We ran PBEsol+D3 on a two-dimensional crystal of CaMgSbI (R-3m) (2-layer-thick film) and found that its computed VBM–CBM gap is 1.62 eV.
We ran DFT-PBEsol on TaFeGe (P63mc) and found that its ΔE_f is -0.32 eV/atom.
When BaGaSnSb₃ (010) (P2₁/m) (film thickness 9.0 Å) is calculated with DFT-HSE06 (remark: doubtful: the gap is so narrow that the bands may be crossed or inverted), the computed VBM–CBM gap is 0.06 eV.
We ran HSEsol on RuRhAl₂ (110) (Fm-3m) (film thickness 8.4 Å) and found that its computed VBM–CBM gap is 0.00 eV.
We ran rVV10 on I_Se (site 5 of 5) in Zr₂Sn₃S₅Se₅ (P3m1) (1 in every 15 substituted) and found that its substitution energy is -0.14 eV.
We ran r2SCAN+rVV10 on a neutral B vacancy (5-fold site) in YTaCo4B4 (P4/mmm) (40-atom cell) and found that its density of states within about 0.4 eV of the Fermi energy is 0.542 states/eV per atom.
When In2Ga2N3As (R3m) is calculated with r2SCAN+SOC, the density of states within about 0.4 eV of the Fermi energy is 0.064 states/eV per atom.
When a neutral Hf vacancy in VHfTaC3 (P3m1) (24-atom cell, from the pure elements) is calculated with DFT-HSE06 (remark: doubtful: it includes the strain energy of another functional's geometry), the ΔE_f is 6.95 eV.
We ran SevenNet-l3i5 (machine-learned potential) on Pt₈Ag (0001) (P-31m) (film thickness 13.6 Å) and found that its E_surf is 1.32 J/m².
We ran DFT (LDA) on CdZn₂S₂Se (11-20) (R3m) (film thickness 7.9 Å) and found that its conduction band minimum below the vacuum level is 4.29 eV.
We ran DFT-HSE06 on Ti_Ga in 2H-copper gallium oxide (1 in every 8 substituted) (remark: doubtful) and found that its computed largest eigenvalue gap in the neighborhood of the Fermi level is 1.385 eV. In experiments on undoped CuGaO2 (delafossite), the optical gap is 3.6 eV (direct absorption edge).
We ran DFT-PBEsol on neutral V_Mo in HfZrMoRh (P4mm) (32-atom supercell) and found that its density of states within about 0.4 eV of the Fermi energy is 0.863 states/eV per atom.
When Ni₂Pt₂AlSi₇ (Fmm2) is calculated with OFR2 (remark: doubtful: it includes the strain energy of another functional's geometry), the ΔE_f is -0.45 eV/atom.
When Mg₄Pd₅Au (101) (P4/mmm) (film thickness 12.6 Å) is calculated with SG4, the computed VBM–CBM gap is 0.00 eV.
We ran DFT (LDA) on BaRhB (101) (P4/nmm) (film thickness 10.8 Å) and found that its electron work function is 3.31 eV.
When RuPt₅ (P4/mmm) is calculated with DFT-HSE06 (remark: doubtful: it includes the strain energy of another functional's geometry), the ΔE_f is -0.01 eV/atom.
When KTlCl₄ (001) (I4₁/a) (film thickness 15.1 Å) is calculated with mBEEF, the computed VBM–CBM gap is 3.07 eV.
We ran optPBE-vdW on neutral V_Ni (site 1 of 3) in CoNi₂Al₃ (P4/mmm) (48-atom supercell) (remark: doubtful) and found that its net spin magnetisation per cell is 1.821 Bohr magnetons.
We ran DFT-r2SCAN on neutral V_Tl in Li₂TlI₃ (P-4m2) (vs. pure elements, 48 atoms/cell) and found that its ΔE_f is 2.28 eV.
When ScCuSe₂ (C2/m) is calculated with PET-OMAD-S (machine-learned potential), the ΔE_f is -1.14 eV/atom.
We ran rVV10 on neutral Iᵢ in RuI₃ (ruthenium(III) iodide) (P6₃/mcm) (I-rich limit, 24-atom supercell) (remark: doubtful: the cells may differ in a second way, such as a distortion that only some of them made, so their differences needn't come from the stated change) and found that its ΔE_f is 1.31 eV.
We ran DFT-HSE06 on MnPd₄ (001) (I4/m) (film thickness 3.9 Å) (remark: not the ground state) and found that its density of states within about 0.2 eV of the Fermi energy is 0.338 states/eV per atom, its spin polarization around the Fermi energy is -7.27 % and its largest single-site spin moment (m_max) is 4.503 Bohr magnetons.
We ran MACE-MPA-0 (machine-learned potential) on SrN (strontium mononitride) (C2/m) and found that its ΔE_f is -0.59 eV/atom.
We ran DFT-PBEsol on the (010) facet of PbTiO₃ (PTO) (C2/m) (film thickness 3.8 Å) and found that its conduction band minimum below the vacuum level is 2.61 eV.